Simulation summary

formula & space group & system & theory & remark & result \\
\hline
V_Si near the interface of SiO2 on the 4H polytype of SiC, (11-20) face & - & 5.3 Å inside the 4H-SiC as measured from interface 1, site with 4 bonds to C & HSE06 & one site in one model; this method missed its lab check & U_eff (q = -2) 0.35 eV; U_eff (q = -3) 0.54 eV \\
silicon (Si) & Fd-3m & beryllium replacing silicon at the Frank partial dislocation bordering an inserted extra plane, Burgers vector 1/3⟨111⟩, line along ⟨110⟩, fault plane (111), core structure: 5/7 ring, with every atom fourfold, one defect per 15.4 Å of line & HSE06 on r2SCAN geometries & the same calculation in r2SCAN missed its lab check & dislocation binding energy for a Fermi level 0.19 eV above the valence band maximum, positive if attractive 1.86 eV; dislocation binding energy for a Fermi level 0.8 eV above the valence band maximum, positive if attractive 0.85 eV \\
amorphous HfO2 with 6.7 OH per nm² & - & surface Hf atom (bonded to 6 O, and to O of the adsorbate; 3.0 Å below the adsorbate-free surface's top heavy atom) beside the adsorbed product of the step O-AlMe2* + H2O → O-AlMe(OH)* + CH4 (earlier: AlMe3 monomer binds at O-H and loses Me as CH4), coverage 0.84 per nm² & r2SCAN+rVV10 & one small patch, and a learned potential made the glass; the product may have lower forms & min. Hf-O bond distance 2.05 angstrom; length of the longest hafnium–oxygen bond 2.24 angstrom; Hf(surface)-O(adsorbate) bond distance 2.36 angstrom \\
exit-channel complex of the gas-phase NbH2F3 + SiH4 → NbH3F2 + SiH3F ligand exchange & - & spin multiplicity 1 & ωB97X-D3(BJ) & - & interatomic distance R(Nb-F) for the bond cleaved during the reaction 2.44 angstrom; MBO of the Nb–F bond that breaks in the reaction 0.12; interatomic distance R(Si-H) for the bond cleaved during the reaction 2.89 angstrom; MBO of the Si–H bond that breaks in the reaction 0.00; r(Nb–H) for the bond made in the reaction 1.74 angstrom; Mayer bond index of the Nb-H bond that the reaction creates 0.96 \\
aqueous conversion of SiF3(NHCH3) and H3PO4 into CH3(NH2) and SiF3(OP(O)(OH)2) & - & undissociated species, c = 1 mol/L, pure H2O as implicit solvent only & LC-ωPBE-D3(BJ)/SMD//B3LYP-D4 & checked against only a few measurements & reaction free energy at 25 °C -10.9 kJ mol⁻¹ \\
α-Al2O3 & R-3c & interstitial Pt, net spin 0 μB at charge +2 and 1 μB at charge +1 & HSE06 & such values missed their lab check & structural relaxation energy of the q = +2 state from the atomic positions of the q = +1 state 1.90 eV; Huang–Rhys factor S for relaxation in charge state +2 from the geometry of charge state +1 81; effective vibrational quantum ħΩ at charge +2 along the generalized coordinate Q between charge states +2 and +1 20 meV; structural relaxation energy of the q = +1 state from the atomic positions of the q = +2 state 1.96 eV; Huang–Rhys factor S for relaxation in charge state +1 from the geometry of charge state +2 77; effective vibrational quantum ħΩ at charge +1 along the generalized coordinate Q between charge states +2 and +1 21 meV \\
zincblende Si0.5Ge0.5 & F-43m & Ni incorporated on the Si sublattice, ordered alloy, lowest-energy configuration for each charge state & HSE06 & the same atoms are lower as another defect; the spin is unsure; it may have changed its form; not checked against measurements & ε(0/-1) − E_VBM for the lowest-energy orientation under [110] uniaxial stress at -1% strain 0.326 eV \\
hydroxylated α-cristobalite SiO2(101) (single silanols, 4.9 OH/nm²) & - & reaction O-SiH(NMe2)(OH)* + H2O → O-SiH(OH)2* + HNMe2 (co-reactant's ligand exchange; following O-H* + SiH(NMe2)3 → O-SiH(NMe2)2* + HNMe2 and then O-SiH(NMe2)2* + H2O → O-SiH(NMe2)(OH)* + HNMe2; the grafted Si is bonded to one O of the surface), 1.63 nm² supercell & transition-state theory on HSE06-D3(BJ)//r2SCAN+rVV10 & r2SCAN+rVV10 missed its lab check on barriers; a higher saddle may lie on the way; the products lie above the transition state & log_10 k(300 °C) for barrier crossing by the adsorbed reactant (k in s⁻¹) 4.0; log_10 k(400 °C) for barrier crossing by the adsorbed reactant (k in s⁻¹) 5.2 \\
rutile titanium dioxide & P42/mnm & Os incorporated on the Ti sublattice, total magnetic moment 3 μB for q = +1 and 2 μB for q = 0 & DD-r2SCAN & depends on the cell's size; the host also self-traps holes; such values missed their lab check & vertical transition energy for radiative hole capture, initial charge state 0 1.48 eV; vertical optical ionization energy, hole to the valence band, initial charge state +1 3.20 eV \\
hydroxylated bixbyite In2O3(111) surface with a bridging OH density of 3.4 nm⁻² & - & reaction O-InMe2* + O3 → O-InMe(CH2-OOOH)* (oxidant's insertion; following O-H* + InMe3 → O-InMe2* + CH4; the grafted In is bonded to one O and one OH of the surface), 1.78 nm² surface cell & transition-state theory on ωB97M-V//r2SCAN+rVV10 & not checked against measurements; a higher saddle may lie on the way; a lower path may exist; one determinant describes ozone poorly & log10 of the reaction rate per free site in s⁻¹ from the gas at 1 Torr and 100 °C -3.6; log10 of the reaction rate per free site in s⁻¹ from the gas at 1 Torr and 200 °C -2.5; log10 of the reaction rate per free site in s⁻¹ from the gas at 1 Torr and 300 °C -1.8; log10 of the reaction rate per free site in s⁻¹ from the gas at 1 Torr and 400 °C -1.2; base-10 logarithm of the rate constant (s⁻¹) at 100 °C, with the adsorbed state as the initial state -1.7; base-10 logarithm of the rate constant (s⁻¹) at 200 °C, with the adsorbed state as the initial state 1.6 \\
AlSb (space group F-43m) doped with Cd to 1.1×10²¹ cm⁻³ (6.25% substitution of Al) & - & neutral dopants in a periodic supercell, lattice constants fixed at the undoped r2SCAN+rVV10 values, without SOC & r2SCAN & the same calculation in HSE06 missed its lab check & computed bandgap shift of the undoped host with the same number of holes and a uniform compensating background 0.034 eV; m*_opt (undoped host + jellium, same hole concentration) 0.446 m0; unscreened plasma frequency ħω_p (undoped host, same hole density, compensating jellium) 1.82 eV \\
a-InZnO (In:Zn = 1:5) & - & Zn atom (bonded to 3 O at 1.84 to 1.97 Å), defect-free, melt-quenched sample 6 & r2SCAN & such values missed their lab check; a learned potential made the glass & C_Q (e²qQ/h) of ⁶⁷Zn 51.4 MHz; quadrupolar asymmetry parameter η_Q 0.56 \\